When substitutional Hg on the In site in monoclinic Ag5InSn (C2/c, No. 15) (1 in every 4 substituted) is calculated with OFR2, the electronic density of states near the Fermi level (within about 0.4 eV) is 0.266 states/eV per atom.

We ran HSE06 on monoclinic TiNbSe4 (C2/m, No. 12) and found that its electronic density of states near the Fermi level (within about 0.4 eV) is 0.297 states/eV per atom.

When substitutional Ga on the As site (next to 6 Nb) in hexagonal TaNbCAs (P-6m2, No. 187) (1 in every 8 substituted) is calculated with PBEsol, the electronic density of states near the Fermi level (within about 0.4 eV) is 0.329 states/eV per atom.

We ran OFR2 on substitutional As on the Pt site in L12 PtNi3 (1 in every 8 substituted) and found that its electronic density of states near the Fermi level (within about 0.4 eV) is 1.382 states/eV per atom, its total spin moment per cell is 16.66 Bohr magnetons and its largest atomic spin magnetic moment is 0.678 Bohr magnetons.

When tetragonal HfTaSe (P4/nmm, No. 129) is calculated with rVV10, the electronic density of states near the Fermi level (within about 0.4 eV) is 0.618 states/eV per atom.

We ran PBEsol on a neutral Ag vacancy in L12-ordered AgCu3 (32-site supercell) and found that its electronic density of states near the Fermi level (within about 0.4 eV) is 0.314 states/eV per atom.

When rhombohedral Hf2GaN (R3m, No. 160) is calculated with HSE06, the electronic density of states near the Fermi level (within about 0.4 eV) is 0.274 states/eV per atom.

We ran PBEsol on trigonal Ni2Cu4Al9 (P-3m1, No. 164) and found that its electronic density of states near the Fermi level (within about 0.4 eV) is 0.228 states/eV per atom.